Simulation summary

Task: estimate the HSE06 result for Mg₅CdO₆(111) (No. 12) (Mg₂O-terminated, with O beneath, from the bulk band edges).
Answer: electron affinity 1.1 eV

Task: estimate the r²SCAN+U result for a random solid solution of Ge₀.₂₅V₀.₇₅O₂ (No. 51).
Answer: energy of formation -2.3 eV/atom

Task: estimate the r²SCAN+rVV10 with HSE06 band edges result for Ni replacing Zn (NiZn) in CsTmZnSe₃ (No. 63) (in the growth that favours it most).
Answer: formation energy with Fermi level at valence band top (charge +1) -0.07 eV, formation energy with Fermi level at valence band top (charge 0) 0.19 eV, formation energy with Fermi level at valence band top (charge -1) 1.70 eV and formation energy with Fermi level at valence band top (charge -2) 4.27 eV

Task: estimate the r2SCAN result for BaSrCu₂O₄(100) (No. 38) (SrCuO₂-terminated, with BaCuO₂ beneath, from the bulk band edges).
Answer: electron affinity 3.1 eV

Q: What does r²SCAN with HSE06 band edges give for Cl replacing O (ClO) in α-BaHf(PO₄)₂ (site 4i at 0.31 0 0.9)?
A: The emission width at 300 K (hole capture at charge -1) is 0.90 eV.

Task: estimate the r²SCAN+rVV10 result for the (100) surface of cotunnite (PbCl₂) (No. 62) (Cl-terminated, with Pb and Cl beneath).
Answer: outer atoms move out from slab middle (Cl) 0.27 Å

Q: What does r2SCAN give for SrLaPd₄(111) (No. 216) (Pd-terminated, with La beneath)?
A: The work function is 3.4 eV.

Q: What does r²SCAN+rVV10 with HSE06 band edges give for Pm replacing Sb (PmSb) in GeSb₂Te₄ (No. 160) (site 3a at 0 0 0.57, in the growth that favours it most)?
A: The formation energy with Fermi level in mid gap is 0.95 eV.